Task: estimate the r2SCAN result for a H interstitial complexed with a Ca-site vacancy (H<sub>i</sub>–V<sub>Ca</sub>) in fluorite CaF<sub>2</sub> (charge state -1) (remark: such values missed their lab check, which had only other elements).
Answer: ΔE<sub>B</sub>(F 1s) relative to the perfect crystal (initial state, mean of 2 atoms 3.8 Å from the defect centre) -0.21 eV, ΔE<sub>B</sub>(F 1s) relative to the perfect crystal (initial state, mean of 2 atoms 3.9 Å from the defect centre) -0.21 eV and ΔE<sub>B</sub>(Ca 2p) w.r.t. perfect bulk (initial-state approx., 1 atom, 4.6 Å from defect center) -0.70 eV